First-principles data

| Crystal | Case | Theory | Remark | Result |
|---|---|---|---|---|
| In-Ga-Zn oxide (amorphous, 1:4:1 metal atomic ratio) | Zn atom (with a share of the trapped electrons; neighbours O at 2.00, 2.00, 2.23 and 2.39 Å; nearest metal Ga at 2.33 Å; 2.39 Å from the defect) at interstitial H (charge -1; as a hydroxyl; nearest metals Zn at 2.4 Å, Ga at 2.5 Å, Zn at 2.6 Å, Ga at 2.6 Å and In at 3.1 Å) | r²SCAN | a learned potential made the glass; metals trap two of the electrons, and in HSE06 such forms are almost never as stable as charge +1; includes a lasting rearrangement of the glass | n_s(defect) − n_s(no defect) within the same atom's sphere 0.07 |
| F-43m phase of GaP with Se-for-P substitution at 6.25% of the P positions (doping level 1.5×10²¹ cm⁻³) | periodic array of neutral dopants, at the undoped r2SCAN lattice, no spin-orbit coupling | TASK on r2SCAN geometries | not checked against measurements; the sampled k-points may miss some valleys | penetration of the Fermi level into the conduction band 0.347 eV |
| 4H-SiC | Si_C-Cᵢ, 4H polytype, charge +1, spin 1/2, on the quasi-cubic site of C, about Cs symmetry, nucleus: C with 4 Si at 1.82 to 1.87 Å, 2.7 Å from the atom with the most spin, mean of 2 alike | r2SCAN on HSE06 geometries | this charge is never the stable one | spin density integrated over the atom's Voronoi cell 0.017 electrons |
| amorphous HfO₂ surface with OH at an areal density of 6.7 nm⁻² | Si atom (in Br3Si; bonded to 3 Br, and to O of the surface) of reacted SiBr4 (split into Br3Si (on O) and Br (on Hf)), coverage 0.84 per nm² | HSE06 ΔSCF on r2SCAN+rVV10 geometries | its lab check passed, but had no case like this; one small patch, and a learned potential made the glass; other products may be lower | Si 2p3/2 core ionization energy (relative to the vacuum level of the surface with no adsorbate, calibrated using one experimental peak) 107.31 eV |